Calculated properties

Formula & Symmetry & Theory & Result \\
\hline
rhombohedral Ag₆AlF₁₂ & R-3 & r²SCAN & vibrational free energy F_vib at T = 50 K 38 meV atom⁻¹; vibrational free energy F_vib at T = 100 K 34 meV atom⁻¹; vibrational free energy F_vib at T = 200 K 15 meV atom⁻¹; vibrational free energy F_vib at T = 298 K -14 meV atom⁻¹; vibrational free energy F_vib at T = 600 K -143 meV atom⁻¹; vibrational free energy F_vib at T = 1000 K -374 meV atom⁻¹ \\
cubic HfRhIrZn & F-43m & PBEsol + SOC & energy of the highest-frequency phonon mode 26 meV \\
tetragonal Al₂GeSe & I-42d & r²SCAN & vibrational free energy F_vib at T = 50 K 40 meV atom⁻¹; vibrational free energy F_vib at T = 100 K 37 meV atom⁻¹; vibrational free energy F_vib at T = 200 K 21 meV atom⁻¹; vibrational free energy F_vib at T = 298 K -4 meV atom⁻¹; vibrational free energy F_vib at T = 600 K -124 meV atom⁻¹; vibrational free energy F_vib at T = 1000 K -340 meV atom⁻¹ \\
orthorhombic Li₄TiO₄ & Cmcm & r²SCAN & square root of the per-axis mean-square displacement (MSD) of Li at 298 K 0.104 Å; square root of the per-axis mean-square displacement (MSD) of Ti at 298 K 0.068 Å; square root of the per-axis mean-square displacement (MSD) of O at 298 K 0.086 Å \\